Computed values

Sc6Co3In2Ga in Cmmm by DFT-PBEsol -> mean Ga–neighbor distance (12 nearest neighbors) 3.057 angstrom
Zr₆AlGa₂N₃ in C2/m by DFT-r2SCAN -> mean Ga–neighbor distance (12 nearest neighbors) 3.094 angstrom, mean Al–neighbor distance (12 nearest neighbors) 3.097 angstrom